DFT results

| compound | symmetry | method | result |
|---|---|---|---|
| CaCu6Al6 | Immm | r2SCAN | intraband plasma frequency 5.10 eV; rms electron group velocity at EF 7.21 ×10⁵ m/s; product of resistivity and mean free path 14.3 ×10⁻¹⁶ Ω m²; lowest Drude plasma frequency 4.65 eV; maximum plasma energy ħω_p 5.84 eV; figure of merit ρλ along the optimal transport axis 11.3 ×10⁻¹⁶ Ω m² |
| Cs2AgCaF6 | P4/mmm | r2SCAN | n(Cs 5p) per atom summed over filled states 5.9; normalized first moment of the occupied Cs 5p projected density of states about EF -6.42 eV; n(Ag 4d) per atom summed over filled states 9.3; normalized first moment of the occupied Ag 4d projected density of states about EF -2.85 eV; n(F 2p) per atom summed over filled states 5.8; normalized first moment of the occupied F 2p projected density of states about EF -3.05 eV |
| PuSn2Sb | P4/mmm | r²SCAN+rVV10 | nearest-neighbour Pu–Sb distance 3.23 Å; distance between nearest tin atoms 3.23 Å |
| ScMo13P9 | P-6m2 | r2SCAN | average partial charge on scandium by Bader partitioning 1.59 e; average partial charge on molybdenum by Bader partitioning 0.61 e; average partial charge on phosphorus by Bader partitioning -1.06 e |
| K2BaUI8 | P2/m | r²SCAN+U | average Bader volume of K 24.0 Å3; average Bader volume of Ba 30.7 Å3; average Bader volume of U 22.0 Å3; average Bader volume of I 59.5 Å3 |
| Li2Ga7 | Cm | r²SCAN+SOC | band gap Eg including spin-orbit coupling (r2SCAN) 0.19 eV |
| Sc2IrPtGa4 | Amm2 | r2SCAN | nearest-neighbour Ir–Ga distance 2.53 Å; nearest-neighbour Pt–Ga distance 2.55 Å; nearest-neighbour Sc–Ir distance 2.80 Å; nearest-neighbour Sc–Pt distance 2.80 Å |
| Tl3Mn2CrS6 | C2/m | r2SCAN | nearest-neighbour Cr–S distance 2.44 Å; nearest-neighbour Mn–S distance 2.46 Å; nearest-neighbour Tl–S distance 3.15 Å |
| MgTi4Pt5 | P4/mmm | r2SCAN | size of the spin moment per titanium atom with spin-orbit interaction included 0.61 μ_B |
| BaSrMgIn | F-43m | r2SCAN | computed VBM–CBM gap 0.00 eV |
| NaSr2CrF8 | P2_1/c | r²SCAN+U | electron mass parallel to the b-axis 26 m₀; electron effective mass at 8° from the normal to the bc plane 38 m₀ |
| C22H10Cl6 | P-1 | r²SCAN+rVV10 | computed lowest direct bandgap 2.63 eV |